First-principles data

Hg2SnCl6 (C2/c) by r2SCAN+rVV10 -> field gradient Vzz (Hg) -57.0 ×10²¹ V/m², field gradient's asymmetry (Hg) 0.13, quadrupole coupling size (Hg) 534 MHz, highest NQR line (Hg) 267 MHz
CaRhIrAs2 (I-4m2) by r2SCAN meta-GGA -> field gradient Vzz (Ir) 3.86 ×10²¹ V/m², field gradient's asymmetry (Ir) 0.00, quadrupole coupling size (Ir) 76.2 MHz, highest NQR line (Ir) 38.1 MHz
GdPt2In (P63/mmc) by r2SCAN meta-GGA -> field gradient Vzz (Pt) -11.5 ×10²¹ V/m², field gradient's asymmetry (Pt) 0.00
Y3IrPdAl2Sn2 (Amm2) by r2SCAN meta-GGA -> field gradient Vzz (Ir) 27.4 ×10²¹ V/m², field gradient's asymmetry (Ir) 0.36, quadrupole coupling size (Ir) 541 MHz, highest NQR line (Ir) 276 MHz, field gradient Vzz (Pd) 0.98 ×10²¹ V/m², field gradient's asymmetry (Pd) 0.83
La4Pt2Au (I4_1/amd) by r2SCAN meta-GGA -> field gradient Vzz (Au) -16.3 ×10²¹ V/m², field gradient's asymmetry (Au) 0.00, quadrupole coupling size (Au) 216 MHz, highest NQR line (Au) 108 MHz
ZrIrZn11 (C2/m) by r2SCAN meta-GGA -> field gradient Vzz (Ir) 3.90 ×10²¹ V/m², field gradient's asymmetry (Ir) 1
TaRuPt2 (I4/mmm) by r2SCAN meta-GGA -> field gradient Vzz (Pt) -5.44 ×10²¹ V/m², field gradient's asymmetry (Pt) 0.00
Ni3AuGa2 (P4/mmm) by r2SCAN meta-GGA -> field gradient Vzz (Au) 1.79 ×10²¹ V/m², field gradient's asymmetry (Au) 0.00, quadrupole coupling size (Au) 23.6 MHz, highest NQR line (Au) 11.8 MHz
Sc8IrAg2 (C2/m) by r2SCAN meta-GGA -> field gradient Vzz (Ir) -16.7 ×10²¹ V/m², field gradient's asymmetry (Ir) 0.05, quadrupole coupling size (Ir) 329 MHz, highest NQR line (Ir) 165 MHz
CaScAuZn (P4mm) by r2SCAN meta-GGA -> field gradient Vzz (Au) -14.1 ×10²¹ V/m², field gradient's asymmetry (Au) 0.00, quadrupole coupling size (Au) 187 MHz, highest NQR line (Au) 93.5 MHz
Cs2RbHgH5 (I4/mcm) by r2SCAN meta-GGA -> field gradient Vzz (Hg) -3.82 ×10²¹ V/m², field gradient's asymmetry (Hg) 0.00, quadrupole coupling size (Hg) 35.8 MHz, highest NQR line (Hg) 17.9 MHz
PbOs2O2Cl6 (Immm) by r2SCAN+rVV10 -> field gradient Vzz (Os) -28.2 ×10²¹ V/m², field gradient's asymmetry (Os) 0.12, quadrupole coupling size (Os) 587 MHz, highest NQR line (Os) 294 MHz
CaPtGa3 (I4mm) by r2SCAN meta-GGA -> field gradient Vzz (Pt) -6.86 ×10²¹ V/m², field gradient's asymmetry (Pt) 0.00
YPt3Ga3 (R-3) by r2SCAN meta-GGA -> field gradient Vzz (Pt) 16.6 ×10²¹ V/m², field gradient's asymmetry (Pt) 0.10
MgIrP (P2_1/c) by r2SCAN meta-GGA -> field gradient Vzz (Ir) 5.95 ×10²¹ V/m², field gradient's asymmetry (Ir) 0.88
CuGeIrS4 (Imma) by r2SCAN meta-GGA -> field gradient Vzz (Ir) -8.37 ×10²¹ V/m², field gradient's asymmetry (Ir) 0.84, quadrupole coupling size (Ir) 165 MHz, highest NQR line (Ir) 91.6 MHz
Nb2Co2Ir (P4/mbm) by r2SCAN meta-GGA -> field gradient Vzz (Ir) 16.8 ×10²¹ V/m², field gradient's asymmetry (Ir) 0.00, quadrupole coupling size (Ir) 331 MHz, highest NQR line (Ir) 166 MHz
HfCrIr2 (P4/mmm) by r2SCAN meta-GGA -> field gradient Vzz (Ir) 15.5 ×10²¹ V/m², field gradient's asymmetry (Ir) 0.51, quadrupole coupling size (Ir) 306 MHz, highest NQR line (Ir) 159 MHz
C13H12HgN8 (P-1) by r2SCAN+rVV10 -> field gradient Vzz (Hg) -36.0 ×10²¹ V/m², field gradient's asymmetry (Hg) 0.55, quadrupole coupling size (Hg) 337 MHz, highest NQR line (Hg) 177 MHz
Sr2PtGe2 (C2/m) by r2SCAN meta-GGA -> field gradient Vzz (Pt) 36.6 ×10²¹ V/m², field gradient's asymmetry (Pt) 0.22
MnRh2IrO8 (Cmmm) by r2SCAN+U -> field gradient Vzz (Ir) -19.8 ×10²¹ V/m², field gradient's asymmetry (Ir) 0.68, quadrupole coupling size (Ir) 390 MHz, highest NQR line (Ir) 210 MHz
La4CoCu2 (C2/m) by r2SCAN meta-GGA -> field gradient Vzz (Co) 8.03 ×10²¹ V/m², field gradient's asymmetry (Co) 0.07, quadrupole coupling size (Co) 81.6 MHz, highest NQR line (Co) 17.5 MHz, field gradient Vzz (Cu) 5.09 ×10²¹ V/m², field gradient's asymmetry (Cu) 0.78
La3IrSn2 (Pnma) by r2SCAN meta-GGA -> field gradient Vzz (Ir) 52.0 ×10²¹ V/m², field gradient's asymmetry (Ir) 0.23, quadrupole coupling size (Ir) 1025 MHz, highest NQR line (Ir) 517 MHz
RbGdHgS3 (Cmcm) by r2SCAN+rVV10 -> field gradient Vzz (Hg) -25.9 ×10²¹ V/m², field gradient's asymmetry (Hg) 0.24, quadrupole coupling size (Hg) 242 MHz, highest NQR line (Hg) 122 MHz
KLi6IrO6 (R-3m) by r2SCAN meta-GGA -> field gradient Vzz (Ir) 28.9 ×10²¹ V/m², field gradient's asymmetry (Ir) 0.02, quadrupole coupling size (Ir) 571 MHz, highest NQR line (Ir) 285 MHz
La2IrAgAl (P2_1/m) by r2SCAN meta-GGA -> field gradient Vzz (Ir) -30.1 ×10²¹ V/m², field gradient's asymmetry (Ir) 0.84, quadrupole coupling size (Ir) 594 MHz, highest NQR line (Ir) 330 MHz
La4AuO4I3 (Amm2) by r2SCAN+rVV10 -> field gradient Vzz (Au) -6.61 ×10²¹ V/m², field gradient's asymmetry (Au) 0.26, quadrupole coupling size (Au) 87.4 MHz, highest NQR line (Au) 44.2 MHz
Ba2PtAuZn (P2_1/m) by r2SCAN meta-GGA -> field gradient Vzz (Pt) 26.6 ×10²¹ V/m², field gradient's asymmetry (Pt) 0.37, field gradient Vzz (Au) 17.9 ×10²¹ V/m², field gradient's asymmetry (Au) 0.07, quadrupole coupling size (Au) 237 MHz, highest NQR line (Au) 119 MHz
Ba4AuZn3 (Pmm2) by r2SCAN meta-GGA -> field gradient Vzz (Au) -13.7 ×10²¹ V/m², field gradient's asymmetry (Au) 0.17, quadrupole coupling size (Au) 182 MHz, highest NQR line (Au) 91.3 MHz
AgAuP3 (C2/m) by r2SCAN meta-GGA -> field gradient Vzz (Au) -55.4 ×10²¹ V/m², field gradient's asymmetry (Au) 0.11, quadrupole coupling size (Au) 733 MHz, highest NQR line (Au) 367 MHz
C12H8Hg2I4N6 (P-1) by r2SCAN+rVV10 -> field gradient Vzz (Hg) -27.0 ×10²¹ V/m², field gradient's asymmetry (Hg) 0.71, quadrupole coupling size (Hg) 253 MHz, highest NQR line (Hg) 137 MHz
Sc3IrPd2Al3 (P-62m) by r2SCAN meta-GGA -> field gradient Vzz (Ir) -21.7 ×10²¹ V/m², field gradient's asymmetry (Ir) 0.00